Simulation summary

crystal & system & functional & remark & shortest Al–O bond length [Å] & max. Al-O bond distance [Å] \\
\hline
hydroxylated α-Al2O3(0001) termination with 15.3 μ-OH/nm² & surface Al atom (bonded to 5 O; 1.4 Å below the adsorbate-free surface's top heavy atom) beside the adsorbed product of the step OH* + EtSH → SEt* + H2O, coverage 0.73 per nm² & r2SCAN+rVV10 & the product may have lower forms & 1.79 & 1.93 \\